formula & space group & case & theory & remark & result \\
\hline
Al3Ti & I4/mmm & free-standing 1.33 nm diameter [110] nanowire, D022 structure, 48 atoms per repeat, as Al36Ti12, 300 K, current along the wire & RPBE on rescaled r2SCAN geometries & not checked against measurements & Sharvin conductance at a Fermi-level offset of -0.2 eV 5.80 G₀; Sharvin conductance at a Fermi-level offset of -0.1 eV 5.40 G₀; Sharvin conductance at a Fermi-level offset of +0.1 eV 5.10 G₀; Sharvin conductance at a Fermi-level offset of +0.2 eV 4.02 G₀ \\
Al3Hf & I4/mmm & free-standing 0.81 nm diameter [100] nanowire, D022 structure, 12 atoms per repeat, as Al9Hf3, 300 K, current along the wire & PBEsol on rescaled r2SCAN geometries & not checked against measurements; functionals differ widely on its moments & Sharvin conductance at a Fermi-level offset of -0.2 eV 3.93 G₀; Sharvin conductance at a Fermi-level offset of -0.1 eV 4.08 G₀; Sharvin conductance at a Fermi-level offset of +0.1 eV 3.48 G₀; Sharvin conductance at a Fermi-level offset of +0.2 eV 3.97 G₀ \\
titanium monoaluminide & P4/mmm & free-standing [100] NW (diameter 1.28 nm), four-atom-cell indices, 32 atoms/period as Al$_{16}$Ti$_{16}$, 300 K, current along the axis & r2SCAN & not checked against measurements; magnetic here, unlike the bulk, perhaps spuriously & Sharvin conductance at a Fermi-level offset of -0.2 eV 4.39 G₀; Sharvin conductance at a Fermi-level offset of -0.1 eV 4.96 G₀; Sharvin conductance at a Fermi-level offset of +0.1 eV 3.19 G₀; Sharvin conductance at a Fermi-level offset of +0.2 eV 3.89 G₀ \\
Ru2Si & Pnma & free-standing 0.61 nm diameter [100] nanowire, 12 atoms per repeat, as Ru8Si4, 300 K, current along the wire & r2SCAN & not checked against measurements; magnetic here, unlike the bulk, perhaps spuriously; functionals differ widely on its moments & Sharvin conductance at a Fermi-level offset of -0.2 eV 2.66 G₀; Sharvin conductance at a Fermi-level offset of -0.1 eV 2.22 G₀; Sharvin conductance at a Fermi-level offset of +0.1 eV 1.23 G₀; Sharvin conductance at a Fermi-level offset of +0.2 eV 0.378 G₀ \\
HfSi2 & Cmcm & free-standing 0.58 nm diameter [100] nanowire, 6 atoms per repeat, as Hf2Si4, 300 K, current along the wire & RPBE on rescaled r2SCAN geometries & not checked against measurements & Sharvin conductance 3.47 G₀; ballistic conductance per unit area 0.993 ×10¹⁵ S/m²; (G$_{bal}$/A)/(G$_{bal}$/A)_bulk 2.62; ratio of electrical conductivity to that of the bulk for a common constant relaxation time 1.85; majority-spin ballistic conductance fraction G$_{maj}$/(G$_{maj}$ + G$_{min}$) 43 % \\
Al2Sc & Fd-3m & free-standing 0.8 nm diameter [110] nanowire, 15 atoms per repeat, as Al10Sc5, 300 K, current along the wire & RPBE on rescaled r2SCAN geometries & not checked against measurements & Sharvin conductance 2.11 G₀; ballistic conductance per unit area 0.317 ×10¹⁵ S/m²; (G$_{bal}$/A)/(G$_{bal}$/A)_bulk 0.595; ratio of electrical conductivity to that of the bulk for a common constant relaxation time 0.336; majority-spin ballistic conductance fraction G$_{maj}$/(G$_{maj}$ + G$_{min}$) 42 % \\
platinum dialuminide & Fm-3m & free-standing [110] NW (diameter 0.46 nm), 4 atoms per unit cell, composition Al$_{3}$Pt, T = 300 K, transport along the wire axis & PBEsol on rescaled r2SCAN geometries & not checked against measurements & Sharvin conductance at a Fermi-level offset of -0.2 eV 2.09 G₀; Sharvin conductance at a Fermi-level offset of -0.1 eV 3.63 G₀; Sharvin conductance at a Fermi-level offset of +0.1 eV 3.72 G₀; Sharvin conductance at a Fermi-level offset of +0.2 eV 2.59 G₀ \\
Ni$_{2}$Al$_{3}$ & P-3m1 & free-standing [2-1-10] NW (diameter 0.66 nm), 10 atoms per unit cell, composition Al$_{6}$Ni$_{4}$, T = 300 K, transport along the wire axis & RPBE on rescaled r2SCAN geometries & not checked against measurements & Sharvin conductance at a Fermi-level offset of -0.2 eV 4.41 G₀; Sharvin conductance at a Fermi-level offset of -0.1 eV 4.96 G₀; Sharvin conductance at a Fermi-level offset of +0.1 eV 3.78 G₀; Sharvin conductance at a Fermi-level offset of +0.2 eV 0.916 G₀ \\
ditantalum silicide & I4/mcm & free-standing [001] NW (diameter 0.85 nm), 18 atoms per unit cell, composition Ta$_{12}$Si$_{6}$, T = 300 K, transport along the wire axis & PBEsol + non-self-consistent spin-orbit coupling on rescaled r2SCAN geometries & not checked against measurements; functionals differ widely on its moments & Sharvin conductance 2.02 G₀; ballistic conductance per unit area 0.276 ×10¹⁵ S/m²; (G$_{bal}$/A)/(G$_{bal}$/A)_bulk 0.853; ratio of electrical conductivity to that of the bulk for a common constant relaxation time 0.339 \\
tantalum(IV) carbide & Fm-3m & free-standing [111] NW (diameter 0.61 nm), 20 atoms per unit cell, composition Ta$_{10}$C$_{10}$, T = 300 K, transport along the wire axis & r2SCAN & not checked against measurements; magnetic here, unlike the bulk, perhaps spuriously & Sharvin conductance at a Fermi-level offset of -0.2 eV 1.35 G₀; Sharvin conductance at a Fermi-level offset of -0.1 eV 0.911 G₀; Sharvin conductance at a Fermi-level offset of +0.1 eV 0.948 G₀; Sharvin conductance at a Fermi-level offset of +0.2 eV 1.60 G₀ \\
gold & Fm-3m & free-standing [110] NW (diameter 2.3 nm), 69-atom repeat unit, axial transport at 300 K & r2SCAN & not checked against measurements & Sharvin conductance at a Fermi-level offset of -0.2 eV 44.2 G₀; Sharvin conductance at a Fermi-level offset of -0.1 eV 46.6 G₀; Sharvin conductance at a Fermi-level offset of +0.1 eV 48.7 G₀; Sharvin conductance at a Fermi-level offset of +0.2 eV 47.7 G₀ \\
zirconium trialuminide & I4/mmm & free-standing [100] NW (diameter 0.47 nm), D0₂₃ structure, 4 atoms per repeat unit, composition Al$_{3}$Zr, 300 K, current along the wire axis & RPBE on rescaled r2SCAN geometries & not checked against measurements; functionals differ widely on its moments; very sensitive to the Fermi level & Sharvin conductance at a Fermi-level offset of -0.2 eV 2.44 G₀; Sharvin conductance at a Fermi-level offset of -0.1 eV 2.64 G₀; Sharvin conductance at a Fermi-level offset of +0.1 eV 1.62 G₀; Sharvin conductance at a Fermi-level offset of +0.2 eV 1.99 G₀ \\
OsAl & Pm-3m & free-standing [110] NW (diameter 0.57 nm), 8 atoms per unit cell, composition Al$_{4}$Os$_{4}$, T = 300 K, transport along the wire axis & PBEsol on rescaled r2SCAN geometries & not checked against measurements; partly reconstructed from the ideal cut; very sensitive to the Fermi level & Sharvin conductance at a Fermi-level offset of -0.2 eV 2.06 G₀; Sharvin conductance at a Fermi-level offset of -0.1 eV 2.26 G₀; Sharvin conductance at a Fermi-level offset of +0.1 eV 1.27 G₀; Sharvin conductance at a Fermi-level offset of +0.2 eV 3.61 G₀ \\
titanium disilicide & Cmcm & free-standing [100] NW (diameter 1.04 nm), 21 atoms per unit cell, composition Ti$_{7}$Si$_{14}$, T = 300 K, transport along the wire axis & PBEsol on rescaled r2SCAN geometries & not checked against measurements & Sharvin conductance 5.80 G₀; ballistic conductance per unit area 0.539 ×10¹⁵ S/m²; (G$_{bal}$/A)/(G$_{bal}$/A)_bulk 1.42; ratio of electrical conductivity to that of the bulk for a common constant relaxation time 1.09 \\
Al$_{3}$Ir & P6$_{3}$/mmc & free-standing [2-1-10] NW (diameter 0.85 nm), 16 atoms per unit cell, composition Al$_{12}$Ir$_{4}$, T = 300 K, transport along the wire axis & PBEsol on rescaled r2SCAN geometries & not checked against measurements; partly reconstructed from the ideal cut & Sharvin conductance at a Fermi-level offset of -0.2 eV 1.58 G₀; Sharvin conductance at a Fermi-level offset of -0.1 eV 2.74 G₀; Sharvin conductance at a Fermi-level offset of +0.1 eV 4.63 G₀; Sharvin conductance at a Fermi-level offset of +0.2 eV 4.45 G₀ \\
hafnium(III) nitride & Fm-3m & free-standing [100] NW (diameter 0.62 nm), 12 atoms per unit cell, composition Hf$_{6}$N$_{6}$, T = 300 K, transport along the wire axis & r2SCAN & not checked against measurements & Sharvin conductance 4.98 G₀; ballistic conductance per unit area 1.27 ×10¹⁵ S/m²; (G$_{bal}$/A)/(G$_{bal}$/A)_bulk 1.18; ratio of electrical conductivity to that of the bulk for a common constant relaxation time 0.835 \\
Pt2Al3 & P-3m1 & free-standing 0.76 nm diameter [2-1-10] nanowire, 12 atoms per repeat, as Al7Pt5, 300 K, current along the wire & RPBE on rescaled r2SCAN geometries & not checked against measurements & Sharvin conductance 3.25 G₀; ballistic conductance per unit area 0.540 ×10¹⁵ S/m²; (G$_{bal}$/A)/(G$_{bal}$/A)_bulk 1.14; ratio of electrical conductivity to that of the bulk for a common constant relaxation time 0.594 \\
Os2Al3 & I4/mmm & free-standing 0.75 nm diameter [100] nanowire, 10 atoms per repeat, as Al6Os4, 300 K, current along the wire & PBEsol on rescaled r2SCAN geometries & not checked against measurements; functionals differ widely on its moments & Sharvin conductance at a Fermi-level offset of -0.2 eV 5.76 G₀; Sharvin conductance at a Fermi-level offset of -0.1 eV 4.68 G₀; Sharvin conductance at a Fermi-level offset of +0.1 eV 5.24 G₀; Sharvin conductance at a Fermi-level offset of +0.2 eV 5.63 G₀ \\